Calculated properties

compound  case  method  remark  greatest recoil energy of any of the slab's C atoms [eV]
graphite cut parallel to the (0001) plane  one impact of a neutral 5 eV Ar atom, incidence angle 60° from the surface normal, impact parameters 1.42 and 1.17 Å to two top-layer C atoms, slab at 0 K  r2SCAN molecular dynamics  the total energy wasn't well conserved; one trajectory, not a mean  0.17